First-principles data

According to r2SCAN, PbZnSSe [P4/mmm] (at 6 GPa) has a DOS within ~0.2 eV of E$_F$ of 0.180 states/eV per atom and a Fermi velocity averaged over the Fermi surface of 7.948 10⁵ m/s. According to PBEsol, Ca2MgPdCu [Imm2] has a DOS within ~0.2 eV of E$_F$ of 0.507 states/eV per atom. At the PBEsol level, L12 Fe$_3$Ni [Pm$\bar{3}$m] (lattice parameters set to Fe$_3$Ga values) shows a DOS within ~0.2 eV of E$_F$ of 1.234 states/eV per atom, a Fermi velocity averaged over the Fermi surface of 2.803 10⁵ m/s, an electron spin polarization in an energy window around E$_F$ of -57.08 %, a largest local spin magnetic moment μ$_{spin}$ of 2.568 μ_B, a Drude plasma energy ħω_p averaged over directions of 5.981 eV and a direction-averaged resistivity scaling figure of merit (ρ$_{0λ}$) of 6.245 10⁻¹⁶ Ω m². According to PBEsol, HfW$_3$Si$_4$ [Pmm2] has a DOS within ~0.2 eV of E$_F$ of 0.413 states/eV per atom. At the r2SCAN level, CaPd5 [P6/mmm] (-0.8% biaxial strain in the (0001) plane) shows a DOS within ~0.2 eV of E$_F$ of 0.831 states/eV per atom, a total energy per atom referenced to zero strain of 1.568 meV per atom and a ⟨σ$_∥$⟩ (tension positive) of -1.764 GPa. At the PBEsol level, InGaPSb [Pmn21] (remark: doubtful) shows a DOS within ~0.2 eV of E$_F$ of 0.042 states/eV per atom. According to LDA, AlVTe$_4$ [P$\bar{6}$m2] has a DOS within ~0.2 eV of E$_F$ of 0.575 states/eV per atom, an electron spin polarization in an energy window around E$_F$ of -30.30 % and a largest local spin magnetic moment μ$_{spin}$ of 1.111 μ_B. According to r2SCAN, Sr$_2$Hg$_4$TlIn [R$\bar{3}$m] has a DOS within ~0.2 eV of E$_F$ of 0.460 states/eV per atom. According to PBEsol, LiAg$_2$O$_6$ [P321] (lattice parameters set to LiAg$_2$F$_6$ values) has a DOS within ~0.2 eV of E$_F$ of 1.525 states/eV per atom. According to LDA, BeAl2CSi [P3m1] (at 3 GPa) has a DOS within ~0.2 eV of E$_F$ of 0.121 states/eV per atom. According to r2SCAN, gamma-MoC (+1% strain along the [0001] axis, no transverse cell relaxation) has a DOS within ~0.2 eV of E$_F$ of 0.200 states/eV per atom, a Fermi velocity averaged over the Fermi surface of 5.635 10⁵ m/s, a total energy per atom referenced to zero strain of 2.610 meV per atom and an axial stress under uniaxial loading (tensile positive) of 8.508 GPa. According to r2SCAN, WSnSe4 [P3m1] has a DOS within ~0.2 eV of E$_F$ of 0.245 states/eV per atom.